hexagonal ZnPtBa (space group P-6m2) by r²SCAN → formation energy from the elements -0.73 eV/atom
In3Al2B3P8 (space group P222) by GGA-PBEsol → hole eff. mass (directional harmonic avg.) 0.241 m_e
tetragonal Zn₂PdTa (110) surface (space group P4/mmm), 10.1 Å thin film by optB86b-vdW (remark: doubtful: it includes the strain energy of another functional's geometry) → specific surface energy 1.97 J/m²
epsilon-Fe, substitutional Ru, 1 out of 36 by r²SCAN → density of states N(E) averaged over approximately E_F ± 0.4 eV 1.089 states/eV per atom, spin polarization near E_F -56.59 %, largest single-site spin moment (m_max) 2.652 μB